Simulation summary

DFT (r2SCAN) gives SrZrWO₆ in P-31c a quadrupole coupling size (O) of 0.793 MHz and a highest NQR line (O) of 0.212 MHz.
r2SCAN+rVV10 gives BaSrCl₄ in R-3m a quadrupole coupling size (Sr) of 3.08 MHz and a highest NQR line (Sr) of 0.514 MHz.
DFT (r2SCAN) gives Sr₂TiPd₄Sb₃ in P-4m2 a quadrupole coupling size (Ti) of 0.353 MHz and a highest NQR line (Ti) of 0.076 MHz.
r2SCAN+rVV10 gives CaPbZnCl₆ in P-31c a quadrupole coupling size (Cl) of 16.6 MHz and a highest NQR line (Cl) of 9.20 MHz.
DFT (r2SCAN) predicts that MnNi₂AgN in P4/mmm has a quadrupole coupling size (Ni) of 12.9 MHz, a highest NQR line (Ni) of 7.38 MHz, a field gradient Vzz (Ag) of -3.54 ×10²¹ V/m², a field gradient's asymmetry (Ag) of 0.00, a field gradient Vzz (N) of -2.29 ×10²¹ V/m² and a field gradient's asymmetry (N) of 0.00.
r2SCAN+rVV10 gives C₂H₁₀AlN in P2₁/c a quadrupole coupling size (Al) of 13.0 MHz and a highest NQR line (Al) of 3.57 MHz.
r2SCAN+U gives RbK₂PuBr₆ in P2₁/c a quadrupole coupling size (K) of 1.59 MHz and a highest NQR line (K) of 0.845 MHz.
r2SCAN+rVV10 predicts that RbLa₂Cl₆ in C2/c has a quadrupole coupling size (La) of 31.1 MHz and a highest NQR line (La) of 6.53 MHz.
r2SCAN+rVV10 gives C₁₁H₇ClFN₃O in Cc a quadrupole coupling size (Cl) of 68.8 MHz, a highest NQR line (Cl) of 34.4 MHz, a field gradient Vzz (F) of 27.5 ×10²¹ V/m² and a field gradient's asymmetry (F) of 0.16.
DFT (r2SCAN) gives HfZrV₄ in F222 a quadrupole coupling size (Zr) of 39.9 MHz, a highest NQR line (Zr) of 11.9 MHz, a field gradient Vzz (V) of 4.27 ×10²¹ V/m², a field gradient's asymmetry (V) of 0.67, a quadrupole coupling size (V) of 5.36 MHz and a highest NQR line (V) of 1.09 MHz.
r2SCAN+rVV10 predicts that Cs₂Li₂HfTe₄ in C222 has a quadrupole coupling size (Hf) of 130 MHz, a highest NQR line (Hf) of 27.9 MHz, a field gradient Vzz (Te) of 4.68 ×10²¹ V/m² and a field gradient's asymmetry (Te) of 0.53.
DFT (r2SCAN) predicts that BiOF in R-3m has a quadrupole coupling size (O) of 0.699 MHz, a highest NQR line (O) of 0.210 MHz, a field gradient Vzz (F) of -0.51 ×10²¹ V/m² and a field gradient's asymmetry (F) of 0.00.
DFT (r2SCAN) predicts that Ca₂(Cl₂)(SO₄)₂ in C2/m has a quadrupole coupling size (S) of 2.14 MHz, a highest NQR line (S) of 1.23 MHz, a field gradient Vzz (Cl) of 56.6 ×10²¹ V/m², a field gradient's asymmetry (Cl) of 0.02, a quadrupole coupling size (Cl) of 112 MHz and a highest NQR line (Cl) of 55.9 MHz.
DFT (r2SCAN) predicts that HfNi₅Ge in P4/mmm has a quadrupole coupling size (Ge) of 15.7 MHz and a highest NQR line (Ge) of 2.61 MHz.
DFT (r2SCAN) predicts that La6CoIn2C in R-3 has a quadrupole coupling size (Co) of 2.63 MHz, a highest NQR line (Co) of 0.564 MHz, a field gradient Vzz (In) of -2.18 ×10²¹ V/m², a field gradient's asymmetry (In) of 0.00, a quadrupole coupling size (In) of 40.7 MHz and a highest NQR line (In) of 6.78 MHz.
r2SCAN+rVV10 gives CsCaErBr₆ in P312 a quadrupole coupling size (Ca) of 0.090 MHz, a highest NQR line (Ca) of 0.019 MHz, a field gradient Vzz (Br) of -7.10 ×10²¹ V/m², a field gradient's asymmetry (Br) of 0.98, a quadrupole coupling size (Br) of 53.0 MHz and a highest NQR line (Br) of 30.5 MHz.